- TaPtAl [F-43m]: PET-OMat-S (machine-learned potential) frequency of the lowest Γ-point optical mode (negative values denote imaginary frequencies) 179.7 cm-1
- Co2Cu5 [No. 71]: PET-OMat-S (machine-learned potential) frequency of the lowest Γ-point optical mode (negative values denote imaginary frequencies) 69.11 cm-1
- BaMnP2Se8 [P-3]: SevenNet-l3i5 (machine-learned potential) frequency of the lowest Γ-point optical mode (negative values denote imaginary frequencies) 22.49 cm-1
- Mg2Zn3STe4 [No. 160]: LDA frequency of the lowest Γ-point optical mode (negative values denote imaginary frequencies) 27.08 cm-1
- Ca2MnBiO6 [No. 12]: PBEsol (remark: not the ground state) frequency of the lowest Γ-point optical mode (negative values denote imaginary frequencies) -51.15 cm-1
- Nb4GeSe8 [F-43m]: PBEsol frequency of the lowest Γ-point optical mode (negative values denote imaginary frequencies) -67.96 cm-1
- Hf2ZrTiN4 [No. 166]: PET-MAD-S 1.6 (machine-learned potential) frequency of the lowest Γ-point optical mode (negative values denote imaginary frequencies) 88.37 cm-1
- Nb2VSi2 [No. 127]: PET-OMat-S (machine-learned potential) frequency of the lowest Γ-point optical mode (negative values denote imaginary frequencies) 107.1 cm-1
- Pd7Au5 [No. 12]: MACE-MPA-0 (machine-learned potential) frequency of the lowest Γ-point optical mode (negative values denote imaginary frequencies) 44.59 cm-1
- In3Al2P3Sb2 [R3m]: PBEsol frequency of the lowest Γ-point optical mode (negative values denote imaginary frequencies) 28.45 cm-1
- Rb2MnHgCl6 [No. 225]: MACE-MPA-0 (machine-learned potential) (remark: not the ground state) frequency of the lowest Γ-point optical mode (negative values denote imaginary frequencies) -40.59 cm-1
- Rh2ZnGe [No. 123]: PBEsol frequency of the lowest Γ-point optical mode (negative values denote imaginary frequencies) 99.92 cm-1
- Cr8Ru [No. 139]: MACE-MPA-0 (machine-learned potential) frequency of the lowest Γ-point optical mode (negative values denote imaginary frequencies) 129.0 cm-1
- ordered W1.5Mo1.5Al [No. 155]: PBEsol frequency of the lowest Γ-point optical mode (negative values denote imaginary frequencies) 133.4 cm-1
- TiNiSnS3 [No. 11]: rVV10 frequency of the lowest Γ-point optical mode (negative values denote imaginary frequencies) 36.03 cm-1
- IrAg2Zn8 [Immm]: PET-MAD-S 1.6 (machine-learned potential) frequency of the lowest Γ-point optical mode (negative values denote imaginary frequencies) 33.96 cm-1
- Y2Cr2CSi2 [No. 12]: SevenNet-0 (machine-learned potential) frequency of the lowest Γ-point optical mode (negative values denote imaginary frequencies) 116.3 cm-1
- CdHg4STe4 [No. 44]: PBEsol frequency of the lowest Γ-point optical mode (negative values denote imaginary frequencies) 19.56 cm-1
- RhIn4 [No. 123]: LDA frequency of the lowest Γ-point optical mode (negative values denote imaginary frequencies) 51.54 cm-1
- ZrSnS2Se2 [No. 12]: rVV10 frequency of the lowest Γ-point optical mode (negative values denote imaginary frequencies) 14.65 cm-1
- CdInSbS [No. 160]: PBEsol frequency of the lowest Γ-point optical mode (negative values denote imaginary frequencies) 34.71 cm-1
- CaCu2In [No. 51]: PET-OMat-S (machine-learned potential) frequency of the lowest Γ-point optical mode (negative values denote imaginary frequencies) 66.92 cm-1
- VNiGa [I4mm]: PBEsol frequency of the lowest Γ-point optical mode (negative values denote imaginary frequencies) 184.5 cm-1
- Fe3Co2Ni3 [No. 99]: r²SCAN frequency of the lowest Γ-point optical mode (negative values denote imaginary frequencies) 57.84 cm-1